Simulation summary

When an O atom (bonded to 1 Ga and 2 Zn; 3.80 Å from the defect) at interstitial H (charge +1; as a hydroxyl; nearest metals Zn at 2.4 Å, Zn at 2.4 Å, Zn at 2.6 Å, Ga at 2.7 Å and Zn at 2.7 Å) in non-crystalline Ga-Zn oxide of metal composition Ga:Zn = 1:1 is calculated with r2SCAN meta-GGA (remark: such values missed their lab check; a learned potential made the glass; includes a lasting rearrangement of the glass), the C_Q(¹⁷O) is 4.74 MHz and the EFG tensor asymmetry is 0.38. We ran r2SCAN meta-GGA on the C$_\text{Si}$–Mg$_\text{Si}$ center in 4H-SiC (4H polytype, charge -2, C1 symmetry, local vibrational mode: the 2nd highest of 4, mostly of atoms other than the defect's C, in a phonon gap) (remark: its lab check passed, but had no case like this) and found that its vibrational frequency in the harmonic approximation is 680 cm⁻¹ and its vibrational frequency in the harmonic approximation with the defect's C labelled as ¹³C rather than ¹²C is 677 cm⁻¹. When ZnO (P63mc) with Pb on 6.25% of the Zn sites (2.6×10²¹ cm⁻³) (periodic array of neutral dopants, at the undoped r2SCAN lattice, no spin-orbit coupling) is calculated with TASK on r2SCAN geometries (remark: not checked against measurements), the ⟨E⟩ of the Pb p level in the conduction band w.r.t. the valence band top is 5.24 eV, the bottom of the Pb p level in the conduction band (above the valence band edge) is 4.94 eV, the top of the Pb p level in the conduction band above the valence band edge is 5.36 eV, the Pb p level filling (conduction band) is 0.0 % and the share on Pb of the Pb p level in the conduction band is 37 %. We ran r2SCAN meta-GGA on H_i close to the Ge(111)–GeO$_2$ boundary (5.8 Å into the amorphous GeO2 from interface 1, bonded to 1 O at charge +1, bonded to 1 O at charge -1) (remark: one site in one model; shallow levels aren't counted; includes a wider rearrangement of the stack; its depth differs with its charge) and found that its equilibrium charge state for any Fermi level position in the Ge gap is 1 e. We ran r2SCAN meta-GGA on orthorhombic PdLuGe (space group Imm2) (axes a < c < b) and found that its unit-cell parameter a is 4.321 angstrom, its cell parameter along the b axis is 20.445 angstrom and its lattice parameter c is 7.534 angstrom. We ran PBEsol on HSE06 geometries on S on Si's site next to Sn on Si's site in diamond cubic Si (space group Fd-3m) (charge +1, spin 1/2, about C3v symmetry, nucleus: Si with 4 Si at 2.35 to 2.36 Å, 8.12 Å from the atom with the most spin, mean of 3 alike) (remark: probably depends on the cell's size) and found that its Voronoi spin population of the atom is 0.004 electrons. We ran r2SCAN meta-GGA on an In atom (bonded to 4 O at 2.05 to 2.10 Å) in amorphous In-Zn oxide (In:Zn = 1:2) (defect-free, quenched sample 5) (remark: such values missed their lab check, which had only other elements; a learned potential made the glass) and found that its ¹¹⁵In quadrupolar coupling constant C_Q is -209 MHz and its EFG tensor asymmetry is 0.40. We ran G0W0@ωB97X-D3(BJ)//ωB97X-D3(BJ) on gaseous Si(SiH3)F2 (name: difluoro(silyl)silicon) (remark: not checked against measurements) and found that its E$_B$ of occupied level 1 (numbered from the HOMO, degenerate levels grouped) is 8.8 eV, its E$_B$ of occupied level 2 (numbered from the HOMO, degenerate levels grouped) is 12.0 eV, its E$_B$ of occupied level 3 (numbered from the HOMO, degenerate levels grouped) is 12.7 eV, its E$_B$ of occupied level 4 (numbered from the HOMO, degenerate levels grouped) is 13.2 eV, its E$_B$ of occupied level 5 (numbered from the HOMO, degenerate levels grouped) is 13.4 eV and its E$_B$ of occupied level 6 (numbered from the HOMO, degenerate levels grouped) is 15.5 eV. We ran ωB97M-V//ωB97X-D3(BJ) on the gas-phase ligand exchange PtH(MeCp)(CH3)2 + AlH3 → PtH2(MeCp)(CH3) + AlH2(CH3) (remark: not checked against measurements) and found that its TS enthalpy at 298 K relative to separated reactants (singlet pathway, step 1 of 2) is 28.0 kJ mol⁻¹. We ran PBEsol on HSE06 geometries on the O$_\text{N}$–V$_\text{B}$ center in cubic BN (charge +1, spin 3/2, about C3v symmetry, nucleus: B with 4 N at 1.56 to 1.57 Å, 3.81 Å from the atom with the most spin, mean of 3 alike) (remark: a state with opposed spins is lower; not HSE06's ground state) and found that its ¹¹B isotropic HFCC is 0.32 MHz, its dipolar hyperfine coupling T of ¹¹B (A∥ = a$_{iso}$ + 2T) is 0.45 MHz, its ¹¹B nuclear quadrupole coupling eQV_zz/h is 0.08 MHz and its Voronoi spin population of the atom is 0.007 electrons. We ran RPBE on rescaled r2SCAN geometries on an additional B atom in a-TiSi (in one cell, at the highest saddle of the easiest endless path, with nearby atoms Si 1.93, Si 2.01, Ti 2.27, Ti 2.38, Ti 2.42, Ti 2.58, Ti 2.85 Å away, without zero-point energy) (remark: not checked against measurements; for H in metallic glasses such barriers are mostly above the measured ones; a learned potential made the glass) and found that its E$_a$,P per atom (α-rhombohedral B as reference) is 1.30 eV and its energy barrier to diffusion E$_{diff}$ is 1.99 eV. We ran r2SCAN+rVV10//rev-vdW-DF2 on Al(CH$_3$)$_3$Br adsorbate on D0₂₃-type ZrAl$_3$(110), Al termination (remark: the same calculation in rev-vdW-DF2 missed its lab check) and found that its E$_f$ (vs. Al(s), HBr(g), CH$_4$(g), H$_2$(g)) is -0.36 eV.